Computed values

hydroxylated wurtzite ZnO(0001), with 5.6 bridging OH per nm², surface Zn atom (bonded to 3 O, and to I of the adsorbate; 1.2 Å below the adsorbate-free surface's top heavy atom; one of 2 alike) beside reacted SiH2I2 (split into SiH2 (on O) and 2 × I (on Zn)), coverage 0.92 per nm²
functional: HSE06 ΔSCF on r2SCAN+rVV10 geometries
remark: its lab check passed, but had no case like this; the slab has an unscreened polarization field; the slab's own field lowers the top's lines by roughly 0.2 eV against the substrate's; other products may be lower
core-level Zn 2p3/2 binding-energy shift (relative to the substrate's own line): 0.35 eV